DFT results

1. YPd2Si2, (100)-cut slab, around 8 angstroms thick, outermost palladium swapped out for nickel: optB86b-vdW (remark: doubtful) N(E) within ~0.2 eV of EF 0.593 states/eV per atom
2. ScGeO in P4/nmm, (100) surface, 9.2 Å film: vdW-DF-C09 N(E) within ~0.2 eV of EF 0.169 states/eV per atom
3. WSeTe in Pmmn: HISS calculated Eg 1.36 eV
4. LiO in Pnma, (110) surface, 7.9 Å film: TASK electron affinity χ 0.67 eV
5. Fe5Co4Pd in P4/m: MACE-MPA-0 (machine-learned potential) (remark: without LO-TO splitting) highest phonon wavenumber at q = 0 (without LO–TO splitting) 256 cm-1
6. LaRhAsO in #129, (100) surface plane, 6.1 Å thick film: r2SCAN workfunction 3.59 eV
7. infinite-layer SrCuO2 in P4/mmm, Y substituting for Sr, 1 in 8: BEEF-vdW (remark: doubtful: it includes the strain energy of another functional's geometry) energy of substitution -2.52 eV
8. MgHf4N5 in I4/m, (001) surface, 8.9 Å film: HSE06 calculated Eg 0.00 eV
9. purple plague (AuAl2), Ni-on-Al substitution (Ni_Al), site fraction 1/16: r2SCAN energy of substitution 1.43 eV
10. Cd8SeTe7 in #160, neutral vacant Te site (Va_Te) (site 7 of 7), 48-atom supercell: HSE06 mean radial displacement of the defect's first coordination shell (positive outward) -0.393 Å, maximum atomic displacement in the host lattice 0.804 Å
11. Nb6O in C2/m, neutral Nb vacancy (site 2 of 2), 28-atom cell: r2SCAN+SOC N(E) within ~0.4 eV of EF 0.721 states/eV per atom
12. Sc4GaGeC2 in #187, (11-20) surface plane, 8.2 Å thick film: r2SCAN workfunction 2.93 eV